{"formula": "C4H10N2O4", "sg": "Pccn", "case": "+2% biaxial strain in the (010) plane, other dimensions held", "xc": "r2SCAN+D3(BJ)", "mean NN distance [Å]": 1.119, "minimum first-shell distance around O [Å]": 1.247, "maximum first-shell O–neighbour separation r_max [Å]": 1.266}
{"formula": "lead molybdenum fluoride PbMoF6", "sg": "R-3, #148", "xc": "DFT-r2SCAN", "mean NN distance [Å]": 2.028, "Pb-site bond length averaged over the 6 nearest neighbours [Å]": 2.461}
{"formula": "Cd2SnPbPAs3", "sg": "P1, #1", "case": "ε_biax = +3% in the (001) plane, all other strains zero", "xc": "DFT-PBEsol", "mean NN distance [Å]": 2.631, "minimum first-shell distance around Sn [Å]": 2.577, "maximum first-shell Sn–neighbour separation r_max [Å]": 2.672}
{"formula": "GaSH", "sg": "Amm2, #38", "case": "lattice parameters set to GaSF values", "xc": "HSE06+D3", "mean NN distance [Å]": 1.761, "mean first-shell distance ⟨R⟩ for the H site [Å]": 1.533}
{"formula": "rocksalt scandium monoselenide", "sg": "Fm-3m, #225", "case": "ε_biax = -4.5% in the (111) plane, all other strains zero", "xc": "DFT-r2SCAN", "mean NN distance [Å]": 2.653, "minimum first-shell distance around Sc [Å]": 2.653, "maximum first-shell Sc–neighbour separation r_max [Å]": 2.653}
{"formula": "Sc3BN4", "sg": "P-6m2, #187", "xc": "DFT-r2SCAN", "mean NN distance [Å]": 1.835, "lattice parameter a [Å]": 3.751, "mean first-shell distance ⟨R⟩ for the Sc site [Å]": 2.137}
{"formula": "vanadium gallium oxide VGaO3", "sg": "R3c, #161", "case": "lattice parameters set to AlGaO3 values", "xc": "DFT-r2SCAN", "mean NN distance [Å]": 1.877, "V-site bond length averaged over the 6 nearest neighbours [Å]": 1.962}
{"formula": "Ni2W2Si3Ge", "sg": "P4mm, #99", "case": "under +1.5% shear between [100] and [001]", "xc": "DFT-r2SCAN", "mean NN distance [Å]": 2.519, "minimum first-shell distance around Si [Å]": 2.450, "maximum first-shell Si–neighbour separation r_max [Å]": 3.041}
{"formula": "MnPd2Al", "sg": "I4/mmm", "case": "on the lattice of MnPd2Ga", "xc": "DFT-PBEsol", "mean NN distance [Å]": 2.673, "Al-site bond length averaged over the 12 nearest neighbours [Å]": 2.714}
{"formula": "plutonium trichloride", "case": "sheet", "xc": "DFT-PBEsol", "mean NN distance [Å]": 2.752, "thickness d from the bottommost to the topmost atom [Å]": 4.074, "lattice parameter a [Å]": 3.846, "lattice parameter b [Å]": 8.443, "mean first-shell distance ⟨R⟩ for the Cl site [Å]": 2.857}
{"formula": "Ge2S3Te", "sg": "P3m1", "case": "on the lattice of Sn2S3Te", "xc": "r2SCAN+rVV10", "mean NN distance [Å]": 2.579, "Ge-site bond length averaged over the 6 nearest neighbours [Å]": 2.607}
{"formula": "lead zinc tin sulfide PbZn2SnS4", "sg": "Pmmm, #47", "case": "lattice parameters set to PbCd2SnS4 values", "xc": "DFT-r2SCAN", "mean NN distance [Å]": 2.813, "Zn-site bond length averaged over the 6 nearest neighbours [Å]": 2.839}